Q: What does LDA on r²SCAN+rVV10 geometries give for a TaN(110)/Pca2_1-Hf0.5Zr0.5O2(001)/TaN(110) heterostructure under short-circuit boundary conditions (8 cation monolayers, chemically ordered, rocksalt TaN epitaxially strained to the ferroelectric, atomically sharp interfaces, monodomain, P referenced to the Fm-3m fluorite phase) (remark: not checked against measurements)?
A: The out-of-plane electric field in the film (negative if it opposes the polarization) is -4.2 MV/cm.

Q: What does PBEsol on r²SCAN+rVV10 geometries give for a wurtzite AlN(0001) capacitor with Ru(0001) electrodes under short-circuit boundary conditions (8 cation planes thick, hcp Ru strained to fit the film, abrupt single-domain model, with 2/3 N added for each outermost cation at its top interface, polarized away from the top interface) (remark: not checked against measurements)?
A: The out-of-plane electric field in the film (negative if it opposes the polarization) is 7.3 MV/cm.